First-principles data

pristine amorphous InGaZnO4 surface, one impact of a neutral 25 eV H atom, normal incidence (θ = 0°), target point 0.1 Å from the highest In atom, passing 1.69 Å from O at top level and 0.10 Å from In 1.2 Å beneath the top, slab held at 0 K, depth below the uppermost host atom (negative values above it) / r2SCAN molecular dynamics (remark: the pseudopotentials make the closest collision's repulsion too high; one trajectory, not a mean; a learned potential made the glass) / distance from the projectile to the nearest atom at 5.4 fs: 1.25 Å / distance from the projectile to the nearest atom at 6.4 fs: 1.89 Å / distance from the projectile to the nearest atom at 7.3 fs: 2.48 Å / distance from the projectile to the nearest atom at 8.2 fs: 2.95 Å
bare m-HfO2(-111) surface, one impact of a neutral 25 eV F atom, incidence: normal, impact parameters: 0.80 Å (O, 1.2 Å deep) and 1.59 Å (Hf, 1.2 Å deep), slab temperature: 0 K, depth origin: topmost host atom, positive downward / r2SCAN molecular dynamics (remark: one trajectory, not a mean) / distance from the projectile to the nearest atom at 22.1 fs: 1.34 Å / distance from the projectile to the nearest atom at 29.5 fs: 1.83 Å / distance from the projectile to the nearest atom at 52 fs: 2.28 Å / distance from the projectile to the nearest atom at 120.3 fs: 1.87 Å / distance from the projectile to the nearest atom at 194.5 fs: 2.10 Å / distance from the projectile to the nearest atom at 276.8 fs: 2.13 Å
a-SiO2 with F (reconstructed), one impact of a neutral 35 eV Ar atom, incidence normal to the surface, impact site 0.1 Å from the uppermost Si atom, passing 0.89 Å from F sitting 0.8 Å above the top and 0.10 Å from Si sitting 0.4 Å below the top, target at 0 K, depths relative to the host's topmost atom, positive down / r2SCAN molecular dynamics (remark: one trajectory, not a mean; a learned potential made the glass) / distance from the projectile to the nearest atom at 34.9 fs: 1.80 Å / distance from the projectile to the nearest atom at 51.2 fs: 2.48 Å / distance from the projectile to the nearest atom at 65.7 fs: 3.15 Å / distance from the projectile to the nearest atom at 80.3 fs: 3.71 Å
monolayer WS2, one impact of a neutral 25 eV H atom, at normal incidence, trajectory 0.49 Å from the outermost S and 1.42 Å from W lying 1.6 Å below the top, 0 K substrate, depths referenced to the uppermost host atom, positive downward, negative above it / r2SCAN molecular dynamics (remark: the pseudopotentials make the closest collision's repulsion too low; one trajectory, not a mean) / distance from the projectile to the nearest atom at 0.1 fs: 3.00 Å / distance from the projectile to the nearest atom at 1 fs: 2.38 Å / distance from the projectile to the nearest atom at 2 fs: 1.77 Å / distance from the projectile to the nearest atom at 2.9 fs: 1.18 Å / distance from the projectile to the nearest atom at 4.1 fs: 0.79 Å / distance from the projectile to the nearest atom at 5.2 fs: 1.34 Å
Mo(110)-(2×1)-O, 0.5 ML O in threefold hollow sites, one impact of a neutral 25 eV Kr atom, incident along the normal, on a line that passes 0.97 Å from Mo 0.1 Å below the top and 1.70 Å from Mo at the top, slab at 0 K, depths below the host's highest atom, negative above it / r2SCAN molecular dynamics (remark: one trajectory, not a mean) / distance from the projectile to the nearest atom at 54.9 fs: 2.01 Å / distance from the projectile to the nearest atom at 87.9 fs: 2.50 Å / distance from the projectile to the nearest atom at 114.9 fs: 2.91 Å / distance from the projectile to the nearest atom at 141.9 fs: 3.23 Å / distance from the projectile to the nearest atom at 189.9 fs: 3.77 Å / distance from the projectile to the nearest atom at 213.9 fs: 3.98 Å